Computed values

compound & symmetry & functional & theoretical band gap [eV] \\
\hline
TaPd3 & Pmmn & HSE06 & 0.0 \\